DFT results

compound & space group & case & functional & remark & result \\
\hline
In-Ga-Zn oxide (amorphous, 3:1:2 metal atomic ratio) & - & O atom (bonded to 3 In and 1 Ga; 2.82 Å from the defect) at an O vacancy holding two H (charge +2; as one H on metal and a hydroxyl; the missing O was bonded to 2 In, 1 Ga and 1 Zn; nearest metals In at 2.0 Å, In at 2.2 Å, Ga at 2.2 Å, Zn at 2.9 Å and Ga at 3.4 Å) & r2SCAN meta-GGA & such values missed their lab check; a learned potential made the glass & quadrupole coupling C_Q of ¹⁷O -2.66 MHz; field-gradient asymmetry η 0.25 \\
C2H5(ads) → C2H4(ads) + H(ads) on Al-terminated θ-phase CuAl2(001) & - & - & r²SCAN+rVV10//rev-vdW-DF2 & the same calculation in rev-vdW-DF2 missed its lab check & activation barrier from the adsorbed reactant 1.38 eV \\
InGaZnO4 in the amorphous phase & - & O atom (bonded to 2 Ga and 1 Zn; to 1 In, 2 Ga and 1 Zn without the defect; 3.00 Å from the defect) at interstitial H (charge +1; as a hydroxyl; nearest metals Ga at 2.5 Å, In at 2.6 Å, In at 2.7 Å, In at 2.9 Å and Ga at 2.9 Å) & HSE06 on r²SCAN geometries & such values missed their lab check; a learned potential made the glass; includes a lasting rearrangement of the glass & quadrupole coupling C_Q of ¹⁷O 4.75 MHz \\
wurtzite GaN & P63mc & Sb on Ga's site, net spin 0 μB at charge +2 and 1 μB at charge +1 & HISS & such values missed their lab check & relaxation energy (charge +2, from the geometry of charge +1) 1.10 eV; Huang Rhys factor (charge +2, from the geometry of charge +1) 24; effective phonon energy (charge +2, along the +2/+1 configuration coordinate) 43 meV; effective phonon energy (charge +1, along the +2/+1 configuration coordinate) 38 meV; emission width at 0 K (hole capture at charge +1) 0.54 eV \\
gaseous GaH3(NMe3) & - & - & PBE0-D3(BJ) & - & Ga-H distance (centre to ligand) 1.569 Å; Ga-N distance (centre to ligand) 2.137 Å; intrinsic atomic orbital charge on the central Ga 0.27 e; Bader charge on the central Ga 1.21 e \\
the reaction CHOH* → HCO* + H* on Co/Si-terminated CoSi(100) & - & - & harmonic transition-state theory on optB88-vdW//rev-vdW-DF2 & the same calculation in rev-vdW-DF2 missed its lab check on barriers & log10 of the forward rate constant in s⁻¹ (200 °C) 10.4; log10 of the forward rate constant in s⁻¹ (300 °C) 10.9; log10 of the forward rate constant in s⁻¹ (400 °C) 11.3; log10 of the backward rate constant in s⁻¹ (300 °C, per site at unit coverages) 6.0 \\
NH3 adsorbed on H-terminated Ge(110), with one H on each top Ge atom & - & coverage 0.74 per nm², intact & RPBE-D3//r²SCAN+rVV10 & not checked against measurements & adsorption energy (negative if bound) -0.16 eV \\
antipolar orthorhombic Hf0.5Zr0.5O2 (Pbca) with 6.25 cat.% La, 3.12 cat.% Ge and charge-compensating oxygen vacancies (1.56% of O sites) & - & stress-free, one quasi-random Zr15Hf14La2GeO63 cell & r²SCAN+rVV10 & - & mean Bader charge of La 2.14 e; mean Bader charge of Hf 2.72 e; mean Bader charge of Zr 2.69 e; mean Bader charge of Ge 2.49 e; mean Bader charge of O -1.35 e \\
H/Si0.5Ge0.5(100)-(2×1) with two H per dimer, one on each atom & - & C atom (in C7H7O; bonded to 3 C) of reacted benzaldehyde (turned into C7H7O (with H from the slab, on Si)), coverage 0.82 per nm² & r²SCAN+rVV10 & one random arrangement of the alloy; other products may be lower & shortest bond length C-C 1.39 Å; longest bond length C-C 1.50 Å; height above the adsorbate-free surface's top heavy atom 3.0 Å \\
HfZrO4 & Cmmm & interstitial Ti & r2SCAN meta-GGA & - & distance from the Ti atom to its nearest neighbour, O (charge +2) 1.98 Å; distance from the Ti atom to its nearest neighbour, O (charge +1) 2.06 Å; distance from the Ti atom to its nearest neighbour, O (charge -1) 2.14 Å; distance from the Ti atom to its nearest neighbour, O (charge -2) 2.14 Å \\
biaxially strained Cl-covered Si(001)-(2×1), ε = +1.5% & - & reaction C (second layer) + Si (top layer) → C (top layer) + Si (second layer) (direct exchange between the top two layers; the two bonded atoms swap places directly, with no adatom or vacancy to help), 2.44 nm² cell & RPBE//r²SCAN+rVV10 & not checked against measurements & reaction energy 1.14 eV \\
Ta3Be2 & P4/mbm, tetragonal & (110) top surface, current in that plane and perpendicular to [001], single crystal with fully diffuse surfaces & r²SCAN + a Boltzmann size-effect model & not checked against measurements; its bulk resistivity comes from a calculation that missed its lab check; the phonons aren't converged & thin-film resistivity at 295 K (5 nm thick) 45.9 μΩ cm; thin-film resistivity at 295 K (10 nm thick) 42.0 μΩ cm; thin-film resistivity at 295 K (20 nm thick) 40.1 μΩ cm \\